Calculated properties

TiNbRu2 in P4/mmm, tetragonal, [110] axis strained by -2.25%, remaining dimensions unchanged by r²SCAN => D(E) averaged from about 0.2 eV below to about 0.2 eV above EF 0.694 states/eV per atom, Fermi velocity averaged over the Fermi surface 3.836 10⁵ m/s, E_strained − E_unstrained 9.771 meV atom⁻¹, uniaxial stress (tension positive) -8.702 GPa
Ta2Ag in I4/mcm, tetragonal, lattice parameters set to Ta2Ni values by PBE => D(E) averaged from about 0.2 eV below to about 0.2 eV above EF 0.632 states/eV per atom
InBSCl4 in F-43m by PBEsol => theoretical density 3.017 g/cm3, mean distance to the closest neighbouring atom 2.340 Å, lattice constant a 8.704 Å, mean distance between the Cl site and its first-shell neighbors 1.832 Å
Ba2GeTe3 in P-3m1, trigonal by LDA (remark: doubtful) => direction-averaged hole mass mh (harmonic mean) 1.981 m_e
HfSi3C2Ge2 in Pm, monoclinic by GFN1-xTB (tight binding) => D(E) averaged from about 0.2 eV below to about 0.2 eV above EF 0.294 states/eV per atom
Zn5S4Se in R3m, rhombohedral by Stillinger-Weber (force field) => bulk modulus K 83 GPa
BaAlSiH in P3m1, -0.8% biaxial strain in the (0001) plane by PBE (remark: without LO-TO splitting) => top zone-centre optical mode 1260 cm⁻¹
Hf2Nb5N7 in C2/m, monoclinic by PET-OMAD-S (machine-learned potential) => lowest q = 0 optical phonon frequency ν_opt (minus sign if imaginary) -206.8 cm⁻¹
MgLu4Pd2Zn in R-3m, +2.4% biaxial strain in the (0001) plane, other dimensions held by PBE => D(E) averaged from about 0.2 eV below to about 0.2 eV above EF 0.569 states/eV per atom, E_strained − E_unstrained 12.48 meV atom⁻¹, mean in-plane stress (negative in compression) 3.669 GPa
GaAlBi2 in Pmc21 by AM05 (remark: doubtful: it includes the strain energy of another functional's geometry) => formation energy from the elements 0.10 eV/atom
Ge2N2O in Cmc21 by HSE06@PBE => theoretical direct band gap 4.410 eV
Al2S3 (aluminium sulfide) in R-3c, rhombohedral by TASK => theoretical Eg 3.71 eV [observed: Al2S3 (P61): band gap = 4.1 eV]